First-principles data

## molybdenum phosphide (MoP) (space group P-6m2, #187), Ni in solid solution, rich limits set by the pure elements or spontaneous vacancies, ignoring other compounds
optB86b-vdW on r2SCAN geometries results
remark: the same calculation in r2SCAN missed its lab check; this route is in doubt
equilibrium activation energy of diffusion by P vacancies, from its most stable site (Mo-rich): 3.60 eV
equilibrium activation energy of diffusion by P vacancies, from its most stable site (P-rich): 7.28 eV